At the PBEsol level, the band of the O-H stretch of hydrogen-bonded OH bonded to Si (one mode per cell) at the reacting site before the step Zr-O-H* + Hf(NMe2)4 → Zr-O-Hf(NMe2)3* + HNMe2 (earlier: ZrCl4 binds at O-H and loses Cl as HCl, then H2O replaces the grafted group's Cl with OH, releasing HCl (three times)) on (101)-oriented alpha-cristobalite SiO2 with 4.9 Q3 Si-OH surface sites per nm² (supercell cross-section 1.6 nm²) (remark: not checked against measurements; rough, from few k-points) shows an IR intensity per cell summed over both in-plane directions of 1700 km/mol.